Computed values

Crystal & Case & Functional & Remark & Largest depth attained by Xe along the inward normal from the uppermost host atom (negative above it) [Å] & Maximum energy imparted to any substrate atom [eV] \\
\hline
clean Si(100) surface with the p(2×2) buckled-dimer reconstruction & one impact of a neutral 25 eV Xe atom, impact along the surface normal, target point offset 0.1 Å from the highest Si, lateral distances 0.10 Å to top Si and 1.82 Å to subsurface Si (1.4 Å deep), substrate temperature 0 K & PBEsol molecular dynamics & not checked against measurements; one trajectory, not a mean & 2.24 & 10.11 \\